* trivalent silicon center (three Si-Si back bonds) plus added bromine near the (001) Si/HfO₂ boundary, at a depth of 0.6 Å in Si, measured from interface 1 between its upper (001) face and HfO₂: DFT-HSE06 (remark: one site in one model; a nearby site is lower; a lower state of another sort isn't counted; the site was built around H, so may be tight; a lower structure may be missing; not checked against measurements) Br binding energy with respect to the isolated atom, Fermi energy at the valence-band edge of Si (positive if binding is favourable) 2.12 eV